According to vdW-DF-cx, BiSbS4 [Cmc21] has a computed difference between the minimum direct gap and the fundamental band gap of the freestanding monolayer of 0.27 eV, a monolayer ionization potential of 5.59 eV, a vacuum-level shift from one side of a freestanding layer to the other of 0.23 eV, a computed band gap shift of the free-standing single layer relative to the bulk of 0.46 eV and an isolated-layer net areal moment density m/A of 0 μB per nm². At the r²SCAN+rVV10 level, Pb2InTe2Br [Cmcm] shows a computed difference between the minimum direct gap and the fundamental band gap of the freestanding monolayer of 0.00 eV, a monolayer ionization potential of 4.14 eV, a vacuum-level shift from one side of a freestanding layer to the other of 0.00 eV, a computed band gap shift of the free-standing single layer relative to the bulk of 0.94 eV and an isolated-layer net areal moment density m/A of 0 μB per nm².